Compound, Space group, Functional, DOS within ~0.4 eV of EF [states/eV per atom]
La2Te5, "Cmcm, orthorhombic", r2SCAN+SOC, 0.222